At the r²SCAN with HSE06 band edges level, cobalt in an interstitial position in ordered In0.25Al0.75As in No. 215 (an ordered alloy) (remark: a lower state may be missing) shows a zero phonon line (hole capture at charge 0) of 1.60 eV, a relaxation energy (hole capture at charge 0) of 0.43 eV and an emission width at 300 K (hole capture at charge 0) of 0.36 eV.